Computed values

Sb2SSeI2 (Pm), 2D sheet, 3-layer slab
functional: HISS+SOC
remark: doubtful
CBM depth below vacuum: 4.6 eV

GaAgOS (P21/c), (0 0 1)-oriented surface, 5.8 Å thick
functional: LDA
CBM depth below vacuum: 4.5 eV

Mo2WSe4Te2 (Cm), 2D sheet, 2-layer slab
functional: r2SCAN+D3(BJ)
remark: doubtful
CBM depth below vacuum: 4.6 eV

TeSe2 (R-3m), sheet, 2 layers
functional: rev-vdW-DF2
remark: doubtful: the reference from which the result counts may be unsound
CBM depth below vacuum: 5.4 eV

GaIn5Se3S3 (Cm), 2D sheet, 1 monolayer
functional: rev-vdW-DF2
CBM depth below vacuum: 4.6 eV

NiScLaS3 (P21/m), (0 1 0)-oriented surface, 5.6 Å thick
functional: HSE
CBM depth below vacuum: 3.6 eV

PtSn4S10 (C2/m), 2D sheet, 2-layer slab
functional: rev-vdW-DF2
CBM depth below vacuum: 5.2 eV

ordered Cd0.8Hg0.2S0.6Te0.4 (Cm), (0 1 0)-oriented surface, 4.3 Å thick
functional: HISS
CBM depth below vacuum: 3.3 eV

VMoO5 (Cm), (010) surface, 7.4 Å film
functional: BLYP
CBM depth below vacuum: 4.8 eV

BeZn2STe2 (P63mc), (10-10) surface, 3.5 Å film
functional: GGA-PBEsol
CBM depth below vacuum: 3.2 eV

EuTiO3Cl, (100) film, about 9 Å thick, with Se for the outermost O
functional: HSE12
CBM depth below vacuum: 5.4 eV

NiRb2Cl5 (I4mm), (1 0 0)-oriented surface, 17.6 Å thick
functional: vdW-DF2
CBM depth below vacuum: 6.1 eV

InTe (R-3m), 2D sheet, 2-layer slab
functional: optB86b-vdW
CBM depth below vacuum: 4.4 eV

CaLa2ZrO6 (P21/c), (010) surface, 6.0 Å film
functional: HSE
CBM depth below vacuum: 1.6 eV

TiRb2Cl4Br2 (I4/mmm), (1 0 1)-oriented surface, 11.7 Å thick
functional: r²SCAN
CBM depth below vacuum: 4.5 eV

KLiO (Cmce), (001) surface, 12.8 Å film
functional: HSE
CBM depth below vacuum: 1.7 eV